DFT results

Calculations on a neutral Au-on-Br antisite (site 2 of 2) in AuCs4Br3 (#65) (pure-element reservoirs, 32-atom supercell) with HSE06 yield an energy of formation of 3.45 eV. With SevenNet-0+D3(BJ) (machine-learned potential), we obtain for a neutral B interstitial in CaMn2NAs (Cmcm) (30-atom cell, from the pure elements) an energy of formation of 0.94 eV. Calculations on a neutral Ge interstitial in Ni7PdGe2Si6 (#6) (pure-element reservoirs, 32-atom supercell) with r²SCAN yield an energy of formation of 3.77 eV. With PBEsol, we obtain for a neutral vacant C site (site 2 of 2) in WHfC (#157) (pure-element reservoirs, 27-atom supercell) an energy of formation of 2.70 eV. With LDA, we obtain for a neutral vacant Cr site (site 1 of 2) in SnCr4Se8 (#166) (pure-element reservoirs, 26-atom supercell) (remark: doubtful: it includes the strain energy of another functional's geometry) an energy of formation of 0.72 eV. Calculations on a neutral Hg-on-Ca antisite in HgCaSrP2 (#36) (pure-element reservoirs, 30-atom supercell) with PBEsol yield an energy of formation of 3.16 eV. Calculations on a neutral Ga vacancy (site 2 of 3) in Ir6CoGa5 (Immm) (24-atom cell, from the pure elements) with PBEsol yield an energy of formation of 1.62 eV. With HSE06, we obtain for a neutral vacant Mg site (site 4 of 4) in SnIn2Mg9 (#123) (pure-element reservoirs, 24-atom supercell) (remark: doubtful: it includes the strain energy of another functional's geometry) an energy of formation of 0.76 eV. With HSE06, we obtain for a neutral vacant Cu site (next to 3 Cu, 8 Ni and 1 Ta) in Cu5Ni6Ta (#10) (pure-element reservoirs, 24-atom supercell) (remark: doubtful: it includes the strain energy of another functional's geometry) an energy of formation of 1.65 eV. With r2SCAN+SOC, we obtain for a neutral vacant Ti site in SnTaTi2 (#131) (pure-element reservoirs, 32-atom supercell) (remark: doubtful: it includes the strain energy of another functional's geometry) an energy of formation of 1.84 eV. Calculations on a neutral vacant S site (site 1 of 5) in Zn4Cd4S5Te3 (#156) (pure-element reservoirs, 48-atom supercell) with LDA (remark: doubtful: it includes the strain energy of another functional's geometry) yield an energy of formation of 3.42 eV. With PBEsol, we obtain for a neutral vacant Hf site (site 1 of 2) in Hf2Se3 (#11) (Se-rich case, periodic cell with 30 atoms) (remark: doubtful: it relaxed to a cell whose proportions differ from the given one's by over 8%) an energy of formation of -1.17 eV. Calculations on a neutral vacant Se site (next to 5 Ca and 1 Sc) in ScCaSe2 (#129) (pure-element reservoirs, 32-atom supercell) with HSE06 (remark: doubtful: it includes the strain energy of another functional's geometry) yield an energy of formation of 4.47 eV. Calculations on a neutral Mg-on-Zr antisite (next to 4 Mg, 2 Sc and 6 Zr) in Zr2ScMg (#25) (pure-element reservoirs, 32-atom supercell) with HSE06 (remark: doubtful: it includes the strain energy of another functional's geometry) yield an energy of formation of 0.32 eV. Calculations on a neutral Tc vacancy (6-fold site) in Tc2P3 (C2/m) (30-atom cell, P-rich) with MACE-MPA-0 (machine-learned potential) yield an energy of formation of 1.24 eV. With r²SCAN, we obtain for a neutral Cs vacancy (site 2 of 2) in Cs2Na3LiAs2 (Pm) (32-atom cell, from the pure elements) an energy of formation of 1.63 eV. Calculations on a neutral vacant Se site (6-fold site) in Y6CaSe8 (#225) (pure-element reservoirs, 60-atom supercell) with PBEsol (remark: doubtful) yield an energy of formation of 3.77 eV. Calculations on a neutral vacant Zn site (site 1 of 5) in Zn5MgS2Se4 (#8) (pure-element reservoirs, 24-atom supercell) with r²SCAN yield an energy of formation of 3.90 eV. Calculations on a neutral Cu interstitial in KCaCl3 (Cmcm) (30-atom cell, from the pure elements) with LDA (remark: doubtful: it includes the strain energy of another functional's geometry) yield an energy of formation of 3.41 eV. Calculations on a neutral W-on-Se antisite (site 2 of 4) in Mo2WNbSe8 (#44) (pure-element reservoirs, 24-atom supercell) with PET-MAD-S 1.6 (machine-learned potential) (remark: doubtful: it includes the strain energy of another functional's geometry) yield an energy of formation of 5.01 eV. With r²SCAN, we obtain for a neutral Mo vacancy in Mo2Al (P-3m1) (27-atom cell, Al-rich) an energy of formation of 2.02 eV. With r²SCAN, we obtain for a neutral Hf-on-vanadium antisite in VHfO4 (#13) (pure-element reservoirs, 24-atom supercell) an energy of formation of -2.65 eV. With HSE06, we obtain for a neutral vacant Te site in RbSbTe2 (#166) (pure-element reservoirs, 28-atom supercell) (remark: doubtful: it includes the strain energy of another functional's geometry) an energy of formation of 1.96 eV. Calculations on a neutral Mg-on-Cd antisite (site 1 of 2) in MgCd2HgS4 (Pm) (32-atom cell, from the pure elements) with r2SCAN+SOC (remark: doubtful: it includes the strain energy of another functional's geometry) yield an energy of formation of -1.68 eV.